DFT results

At the r2SCAN+rVV10 level, Cs3Bi3S3Te2Se (Cm) (remark: doubtful: it includes the strain energy of another functional's geometry) shows a CsBiSTe–CsBiSSe mixing energy (R3m endmembers as reference) of 7.308 meV atom⁻¹.